BaSrScBiO6 in #146 by CAM-B3LYP (remark: doubtful: it includes the strain energy of another functional's geometry) -> mixing energy relative to Ba2ScBiO6 and Sr2ScBiO6 in the R-3 structure 11.38 meV/atom